Calculated properties

At the PET-OMat-S (machine-learned potential) level, CdAl2SeTe3 in P1 shows a mean atomic volume of 32 Å³ per atom.